formula; system; theory; static εr
CdI2-type MgBr2; under biaxial strain of -1% in the (0001) plane; PBE+D3(BJ); 6.1